At the HSE06 at r2SCAN's lattice level, a C-for-O substitution in corundum (Al2O3) (charge state -1, C2 symmetry) shows a mean distance from C to 2 Al neighbours (for the defect's C) of 1.881 Å.